{"compound": "HfPdIn2", "space_group": "P4/mmm", "system": "Ge substituting for In, 1 in 16", "method": "r²SCAN", "density of electronic states g(E) within roughly 0.4 eV on either side of the Fermi level [states/eV per atom]": 0.374}
{"compound": "scandium nitride Sc6N5", "space_group": "#12", "method": "OFR2", "density of electronic states g(E) within roughly 0.4 eV on either side of the Fermi level [states/eV per atom]": 0.208}
{"compound": "In5AlAs3Sb3", "space_group": "Amm2", "system": "S substituting for As (next to 6 In), 1 in 12", "method": "HSE", "density of electronic states g(E) within roughly 0.4 eV on either side of the Fermi level [states/eV per atom]": 0.310}
{"compound": "Ta3IrRh2", "space_group": "P4/mmm", "method": "GGA-PBEsol", "density of electronic states g(E) within roughly 0.4 eV on either side of the Fermi level [states/eV per atom]": 0.752}
{"compound": "intermetallic Ti4NbGa3", "space_group": "#139", "method": "r²SCAN", "density of electronic states g(E) within roughly 0.4 eV on either side of the Fermi level [states/eV per atom]": 0.543}
{"compound": "intermetallic WCr3", "space_group": "#225", "method": "LAK", "remark": "doubtful", "density of electronic states g(E) within roughly 0.4 eV on either side of the Fermi level [states/eV per atom]": 0.613}
{"compound": "intermetallic MgGa3", "space_group": "#139", "system": "Li atom occupying a Ga lattice site (site 1 of 2), 3.7% Li-doped", "method": "HSE", "density of electronic states g(E) within roughly 0.4 eV on either side of the Fermi level [states/eV per atom]": 0.331}
{"compound": "A15 Ti3Pt", "method": "optB88-vdW", "density of electronic states g(E) within roughly 0.4 eV on either side of the Fermi level [states/eV per atom]": 1.275}
{"compound": "Zr2Ti2Cr3N7", "space_group": "R3m", "system": "S substituting for N (site 4 of 7), 14.3% S", "method": "GGA-PBEsol", "density of electronic states g(E) within roughly 0.4 eV on either side of the Fermi level [states/eV per atom]": 0.441, "spin polarization around the Fermi energy [%]": 6.82, "total magnetization of the cell [Bohr magnetons]": 5.985, "largest on-site spin moment [Bohr magnetons]": 2.334}
{"compound": "intermetallic Ni2In2Bi", "space_group": "#156", "system": "neutral Ni antisite on the Bi site, supercell size: 30 atoms", "method": "HISS", "density of electronic states g(E) within roughly 0.4 eV on either side of the Fermi level [states/eV per atom]": 0.337}
{"compound": "FeIn2Se4 (iron indium selenide)", "space_group": "#121", "method": "GGA-PBEsol", "density of electronic states g(E) within roughly 0.4 eV on either side of the Fermi level [states/eV per atom]": 0.391, "spin polarization around the Fermi energy [%]": -93.51, "largest on-site spin moment [Bohr magnetons]": 3.183}
{"compound": "intermetallic Au3SnBi2", "space_group": "#69", "method": "optB88-vdW", "density of electronic states g(E) within roughly 0.4 eV on either side of the Fermi level [states/eV per atom]": 0.463}